Simulation summary

InGa5Te6 [Cm]
functional: MACE-MPA-0 (machine-learned potential)
remark: doubtful: it includes the strain energy of another functional's geometry
energy of formation: -0.37 eV/atom

In₂BAlN₄ [I-4, No. 82], cadmium substitutional on indium (site 2 of 2), substituted fraction x = 1/10
functional: PBEsol
remark: doubtful: the moment doesn't fit the electron count, so bands are partly filled on this k-mesh
net spin moment of the cell: 0.852 μB
largest spin moment on one atom: 0.081 μB

CuAu-ordered GaSb₀.₅As₀.₅ [P-4m2, No. 115], aluminum substitutional on gallium, substituted fraction x = 1/16
functional: r2SCAN
substitution energy: -0.18 eV

CoCu [Pmmn, No. 59]
functional: PBEsol
remark: without LO-TO splitting
top optical phonon: 286 cm-1

IrO2 [P42/mnm], neutral O vacancy, 24-atom cell, Ir-rich
functional: r2SCAN
remark: doubtful: it includes the strain energy of another functional's geometry
defect formation energy: 2.10 eV

WGeSi (110) [I4mm, No. 107], d_slab = 11.5 Å
functional: LDA
density of states within about 0.2 eV of the Fermi level: 0.603 states/eV per atom

YSc₂N₃ [Immm, No. 71], carbon substitutional on nitrogen (site 2 of 2), dopant: C, 16.7%
functional: WC
remark: doubtful
net spin moment of the cell: 0.001 μB
largest spin moment on one atom: 0.000 μB

K₂AgInCl₆ [Fm-3m, No. 225]
functional: PBEsol
remark: doubtful
mean electronic relative permittivity: 3.782
long-wavelength refractive index (mean over directions): 1.945

CaZnF4 [I41/a], (001) surface, 8.2 Å film
functional: PBEsol
electron affinity: 3.21 eV

In₅GaAl₂P₈ [Fmm2, No. 42]
functional: PBE
mean electron mass: 0.10 m_e

purple plague (AuAl2) [Fm-3m], (111) surface, 10.4 Å film
functional: MS2
remark: doubtful: it includes the strain energy of another functional's geometry
surface energy: 1.29 J/m2

ZrCuSiP (100) [P4/nmm, No. 129], d_slab = 3.6 Å
functional: PET-OMat-S (machine-learned potential)
surface energy: 1.51 J/m2

MnFeNi₆ [Fm-3m, No. 225], zinc substitutional on nickel, substituted fraction x = 1/24
functional: PBEsol
lattice constant a: 7.016 Å
mean distance from the doped site to its 12 nearest neighbours: 2.506 Å
change in volume per atom: 0.659 %

HfSn₂Te₃Se₃, sheet
functional: LDA
remark: doubtful: it includes the strain energy of another functional's geometry
energy of formation: -0.40 eV/atom

Pd₂Si [P31m, No. 157], neutral silicon vacancy defect (site 1 of 2), 27-atom supercell, Si-rich conditions
functional: PBE
remark: doubtful: it includes the strain energy of another functional's geometry
defect formation energy: 2.19 eV

Rh₃Si₂ (0001) [P-3m1, No. 164], d_slab = 5.0 Å
functional: PBEsol
work function: 4.57 eV

ordered ZnS₀.₅Te₀.₅ [P3m1, No. 156]
functional: PBEsol
lattice constant a: 4.041 Å
lattice constant c: 19.86 Å

TiSn₃O₈ [P3m1, No. 156]
functional: SCAN
remark: doubtful: it includes the strain energy of another functional's geometry
energy of formation: -1.83 eV/atom

Ge2SbAlSe5 [P3m1], sheet, 1 layer
functional: HSE06
remark: doubtful
ionization energy: 5.89 eV

ordered Sn₀.₅Si₀.₅O₂ [Pmmm, No. 47]
functional: LDA
remark: doubtful: it includes the strain energy of another functional's geometry
energy of formation: -2.32 eV/atom

BAs, sheet
functional: HSEsol
remark: doubtful: differences from other cells or methods may come from unequal k-meshes, smearings or other settings
calculated widest gap near the Fermi level: 1.169 eV
calculated gap between filled and empty levels: 1.169 eV

Ag (111), d_slab = 21.5 Å
functional: PBE
remark: doubtful: the differences between the cells may be largely numerical noise or rounding
density of states within about 0.2 eV of the Fermi level: 0.292 states/eV per atom

ZnSnO3 [R32]
functional: rigid-ion Morse (force field)
bulk modulus: 160 GPa

Ni₂B (101) [I4/mcm, No. 140], d_slab = 6.4 Å
functional: r2SCAN
surface energy: 2.50 J/m2

Zr3N4 [I-43d]
functional: PET-OMat-S (machine-learned potential)
energy of formation: -1.47 eV/atom

TaNbS₂Te₂ [P-6m2, No. 187]
functional: PBEsol
remark: doubtful
density of states within about 0.4 eV of the Fermi level: 0.791 states/eV per atom

WMoSi4 [Cmme], neutral W vacancy, 36-atom cell, from the pure elements
functional: PET-OMat-S (machine-learned potential)
defect formation energy: 3.46 eV

chalcopyrite Ga2PAs [I-42d], (110) surface, 17.7 Å film
functional: r2SCAN
electron affinity: 4.13 eV

2H-Si₀.₅Ge₀.₅ (10-10), H-terminated 16.9 Å slab
functional: r2SCAN
calculated band gap: 0.86 eV
experiment: Si0.5Ge0.5 (alloy, amorphous): optical gap = 1.43 eV (film, hydrogenated a-Si,Ge:H, about 50 at.% Ge, magnetron sputtered, Tauc plot)

Sc₂MnSe₄ [Fd-3m, No. 227], neutral selenium vacancy defect, 28-atom cell, chemical potentials of the pure elements
functional: PBE
remark: doubtful: a reported test of magnetic order or of stability may not show what is said of it
defect formation energy: 3.43 eV

ZnCd2Se2Te [P3m1], (11-20) surface, 4.4 Å film
functional: HSE06@PBE
ionization energy: 6.17 eV

MnFePdNi (110) [Pmm2, No. 25], d_slab = 6.4 Å
functional: LDA
density of states within about 0.2 eV of the Fermi level: 0.916 states/eV per atom
spin polarisation near the Fermi level: -64.67 %
largest spin moment on one atom: 3.785 μB